Calculated properties

Crystal	Space group	Case	Theory	Remark	Result
La+W co-substituted ZrO₂ with the tetragonal P42/nmc structure (cation-site fractions: 6.25% La, 3.12% W)	-	zero pressure, one Zr₂₉La₂WO₆₄ SQS	r2SCAN+rVV10	-	cell volume normalised by the number of cation sites 34.33 Å^3
amorphous 3:1:2 indium-gallium-zinc oxide	-	O atom (of a hydroxyl; neighbours In at 2.21 Å (which has 5 O), In at 2.26 Å (6 O), In at 2.37 Å (6 O); H at 0.966 Å; 0.97 Å from the defect) at interstitial H (charge +1; as a hydroxyl; nearest metals Ga at 2.7 Å, In at 2.8 Å, In at 2.8 Å, In at 2.8 Å and Zn at 2.9 Å)	r2SCAN ΔSCF	a learned potential made the glass; includes a lasting rearrangement of the glass; without the cell's charged background, about 0.2 eV higher per unit of positive charge	O 1s binding energy relative to the average for oxygen in the defect-free film 1.99 eV
Nb	Im-3m, cubic	freestanding 1.83-nm-thick (100)-oriented thin film, at 300 K, for charge transport in the [011] direction in a slab of 11 atomic planes	RPBE on rescaled r2SCAN geometries	not checked against measurements	ballistic conductance per unit width 26.4 G₀/nm; ballistic conductance normalised to cross-sectional area 1.11 ×10¹⁵ S/m²; specific ballistic conductance (G/A) divided by its bulk value 0.608; relative conductivity σ/σ_bulk (constant-τ approximation, same τ for both) 0.509
gas-phase dissociative electron attachment e⁻ + 1,3-C4H6 → CH2CHCCH2⁻ + H	-	parent molecule: 1,3-butadiene	CCSD(T)//ωB97X-D3(BJ)	not checked against measurements	0 K thermochemical threshold energy 3.56 eV
a regular O atom near the interface of amorphous HfO2 on amorphous InGaZn4O7	-	1.8 Å into the amorphous HfO2 from interface 2, total charge +1, reaction: O-H → H on another O, sought towards the channel's middle	HSE06	one path at one site in one model; not checked against measurements	forward activation energy 0.80 eV; reverse barrier 0.20 eV; ΔE_rxn 0.59 eV
gas-phase abstraction reaction of H atoms with Si(OCH₃)₄ to give Si(OCH₂)(OCH₃)₃ and H₂	-	-	PW6B95-D3(BJ)//ωB97X-D3(BJ)	-	reaction enthalpy ΔHr (298 K) -30.7 kJ mol⁻¹
tetragonal (P42/nmc) Hf0.25Zr0.75O2 with Ge on 6.25% of the cation sites	-	stress-free, one quasi-random Zr23Hf7Ge2O64 cell	HSE06	not checked against measurements; the cell is held, and may deform if free	direction-averaged optical permittivity 4.61
surface reaction CH₃OH_ads → CH₃_ads + OH_ads on Mo(110) with a F precoverage of 7.1 × 10¹⁴ atoms/cm²	-	surface cell area 1.12 nm²	harmonic transition-state theory on optB88-vdW//rev-vdW-DF2	the same calculation in rev-vdW-DF2 missed its lab check on clean surfaces' barriers; the layer rearranges into a higher form than its reference, and a lower one may exist; the barrier may be too high, as the path starts above the reactants' lowest state	log10(k_rev/s⁻¹) at 300 °C, per site at unit coverages -6.9
W at the Σ5 (210)[001] symmetric tilt grain boundary in fcc Ir	-	1.21 solute atoms per nm²	r²SCAN	this method missed its lab check	impurity segregation energy at its preferred segregation site, relative to its preferred site in bulk iridium (negative if bound) -0.11 eV
amorphous 4:1:1 indium-gallium-zinc oxide	-	11 O atoms (those within 4 Å of the defect) at interstitial H (charge -1; as H on metal; nearest metals Zn at 1.6 Å, In at 1.8 Å, In at 3.0 Å, Ga at 3.2 Å and In at 3.2 Å)	r²SCAN	not checked against measurements; a learned potential made the glass; usually not the lowest form at this charge; without the cell's charged background, about 0.2 eV higher per unit of positive charge	average initial-state O 1s BE shift vs. the same atoms in the defect-free cell -0.18 eV
gaseous Ga(OMe)	-	name: methoxogallium	binary-encounter-Bethe (BEB) theory on Hartree-Fock orbitals with an ωB97M-V threshold	not checked against measurements	peak total electron-impact ionisation cross-section 7.52 Å²; incident electron energy at maximum ionization cross section 79 eV
Si-O scission by HF₂⁻(aq) in Si(OH)₃-OSn(OH)₃ (Sn silicate cluster)	-	3 additional explicit water molecules, 1 M etchant, associative mechanism	r2SCAN-D4/SMD//B3LYP-D4	this method missed its lab check; the change with temperature is unreliable; the metal has fewer neighbors than in many solids, so may react far more easily than its film; the metal may hold too few waters; forms with a further bridge, which can be much lower, were left out	per-bond log10 TST rate (rate in s⁻¹) for 1 M etchant at T = 80 °C 5.8
aqueous cleavage of the Si-O bond of Si(OH)3-OCH3 (a cluster model of deposited SiO2) by acid hydrolysis with H3O⁺	-	3 additional explicit water molecules, 1 M etchant, associative mechanism	PBE0-D3(BJ)/SMD//B3LYP-D4	this method missed its lab check; probably too high, as the hydronium must stay beside the bond	maximum Gibbs energy rise from the reactants or any minimum to a later transition state at 25 °C 67.5 kJ mol⁻¹; per-bond log10 TST rate (rate in s⁻¹) for 1 M etchant at T = 25 °C 1.0
LaIr2Si2	I4/mmm	r2SCAN structure	HSE06	-	average Fermi velocity 8.01 ×10⁵ m/s
freestanding (110)-oriented monoclinic HfO₂ (P21/c) thin film with a thickness of 8 cation layers	-	double-sided H₂O adsorption, 1 per side per 38 Å² cell	r2SCAN+rVV10	not checked against measurements	in-plane surface stress τ in the direction of the 5.25 Å cell vector (positive in tension) -1.95 N/m; in-plane surface stress normal to the 5.25 Å lattice vector (positive = tensile) 0.48 N/m; absolute value of the shear surface stress τxy with x parallel to the 5.25 Å lattice vector 0.25 N/m
AlNi	Pm-3m, cubic	Pt diffusion via vacancies, Al-substitutional, in a pair with V_Al, rich limits at Δμi = 0 or zero vacancy formation energy, whichever is reached first, without other compounds	r²SCAN	this method missed its lab check; an upper bound; diffusion in real samples may be far faster	activation energy of diffusion with equilibrium vacancies, Ni-rich 2.98 eV; activation energy of diffusion with equilibrium vacancies, Al-rich 4.04 eV